{"formula": "Zr₃VC₃N", "sg": "R3m", "xc": "optB86b-vdW", "remark": "doubtful: it includes the strain energy of another functional's geometry", "enthalpy of formation [eV per atom]": -1.10}
{"formula": "Hf₄NiPd₇Al₄", "sg": "P4̄3m", "xc": "DFT (r2SCAN)", "enthalpy of formation [eV per atom]": -0.81}